formula, space group, functional, formation energy E_f of the most favorable swap defect between two different elements [eV]
GdRhIn5, "P4/mmm, tetragonal", DFT-r2SCAN, 2.28